compound & space group & theory & remark & bulk modulus [GPa] \\
\hline
monoclinic CaAsN & P2$_1$/m & PBEsol & - & 66 \\
trigonal CaAl$_2$SiSn & P3m1 & PBEsol & - & 55 \\
monoclinic MnRuAs$_4$ & P2/m & r2SCAN & doubtful & 110 \\
monoclinic BaSr$_2$Cu$_6$Al$_3$ & C2/m & MACE-MPA-0 (machine-learned potential) & - & 46 \\
tetragonal ordered In$_{0.5}$Al$_{0.5}$P$_{0.25}$Sb$_{0.75}$ & P$\bar{4}$m2 & PBEsol & - & 53 \\
LaTaN2O & Pmc21 & PBEsol & - & 185 \\
tetragonal ordered LiIn$_{0.5}$Ga$_{0.5}$Se$_2$ & I$\bar{4}$2m & SevenNet-l3i5 (machine-learned potential) & - & 33 \\
SrPdO3 & Cmcm & PBEsol & - & 151 \\
Ru3CuAl2 & P4/mmm & MACE-MPA-0 (machine-learned potential) & - & 207 \\
Ti3SeS5 & P31m & HSE06+D3(BJ) & - & 50 \\
TaV2N & C2/m & PBEsol & - & 252 \\
cubic Rb$_2$SrOsO$_6$ & Fm$\bar{3}$m & PBEsol & - & 79 \\
tetragonal Na$_3$Au$_2$Br & P4/mmm & PBEsol & - & 29 \\
rhombohedral Sr$_4$SnS$_5$ & R$\bar{3}$m & PET-MAD-S 1.6 (machine-learned potential) & - & 52 \\
orthorhombic ordered CdBeS$_{1.5}$Se$_{0.5}$ & Amm2 & PBEsol & - & 73 \\
monoclinic KInSTe & Cc & PBEsol & - & 19 \\
monoclinic Ti$_3$CuAl$_2$ & P2/m & PBEsol & - & 126 \\
trigonal RbAg$_3$Te$_2$ & P$\bar{3}$m1 & PBEsol & - & 13 \\
orthorhombic YHS$_2$ & Pmn2$_1$ & rVV10 & - & 30 \\
hexagonal Sc$_2$WB$_6$ & P6/mmm & r2SCAN & - & 245 \\
tetragonal ordered Ba$_{0.5}$Ca$_{0.5}$F$_2$ & I4$_1$/amd & PET-MAD-S 1.6 (machine-learned potential) & - & 71 \\
monoclinic SrPbZnO$_2$ICl & Cm & MACE-MPA-0 (machine-learned potential) & - & 24 \\
orthorhombic ordered Ba$_{0.5}$Sr$_{0.5}$CaSn & Pmn2$_1$ & PET-MAD-S 1.6 (machine-learned potential) & - & 30 \\
GaAlAsSb & P3m1 & PET-OMAD-S (machine-learned potential) & - & 55 \\
rhombohedral SnBiSe$_3$ & R$\bar{3}$ & PET-OMat-S+D3(BJ) (machine-learned potential) & - & 30 \\
NiAg7 & Fm-3m & PET-OMat-S (machine-learned potential) & - & 99 \\
trigonal Lu$_3$GeS$_2$ & P$\bar{3}$m1 & PET-OMAD-S (machine-learned potential) & - & 67 \\
monoclinic ordered Ba$_{0.75}$Ca$_{0.25}$AgSn & C2 & PBEsol & - & 46 \\
tetragonal MgCu$_2$Al$_3$ & P4/mmm & PBEsol & - & 92 \\
monoclinic Bi$_2$InSe$_4$Cl & C2/m & PBEsol & - & 42 \\
tetragonal AgNi$_2$Ga & P4/mmm & MACE-MPA-0 (machine-learned potential) & - & 148 \\
rhombohedral ordered GeS$_{1.5}$Se$_{0.25}$Te$_{0.25}$ & R3m & PET-OMat-S (machine-learned potential) & - & 47 \\